- rhombohedral VB3 in R-3m, rhombohedral, (11-20)-oriented surface, thickness t = 7.3 Å: HSEsol density of states within about 0.2 eV of the Fermi level 0.204 states/eV per atom
- Hf2ZrC3 in I4/mmm: OFR2 density of states within about 0.2 eV of the Fermi level 0.133 states/eV per atom